Simulation summary

| Compound | Symmetry | System | experiment | Method | Remark | Result |
|---|---|---|---|---|---|---|
| CsAlO2 | Fd-3m | - | - | MS2 | - | computed largest energy gap near the Fermi level 5.036 eV; computed E_gap (HOMO-LUMO) 5.036 eV |
| (110)-oriented TiHfN2 surface | P4/mmm, #123 | 8.8 Å thick | - | GGA-PBEsol | - | mean density of states in a window of roughly ±0.2 eV centred on EF 0.504 states/eV per atom |
| MnCoAl2 | P4/mmm | (110) surface, 7.9 Å film | - | GGA-PBEsol | - | WF 4.77 eV |
| PtIrGe2 | Pmn2_1, #31 | - | - | r2SCAN meta-GGA | - | average volume per atom 15.9 Å³ per atom |
| Ge3C | P-4m2 | - | - | GGA-PBEsol | - | mass per unit volume 5.632 g/cm³; ⟨dNN⟩ 2.164 Å; average bond length from C to its 4 closest atoms 2.095 Å; average bond length from Ge to its 4 closest atoms 2.279 Å |
| NbAu3Se3S | R3m, #160 | Nb-site Ta, substitution level 1/4 | - | RPBE | - | computed largest energy gap near the Fermi level 0.492 eV; computed E_gap (HOMO-LUMO) 0.492 eV |
| (101)-oriented CuO surface | P4_2/mmc, #131 | 7.6 Å thick | CuO (C2/c): work function = 5.34 eV (photoemission) | LDA+U | - | WF 5.52 eV |
| WMo2S3Te3 | - | nanosheet | - | PET-OMAD-S (machine-learned potential) | doubtful: the cell and its end members may not have kept one structure | mixing energy relative to isostructural WSTe and MoSTe sheets -2.099 meV per atom |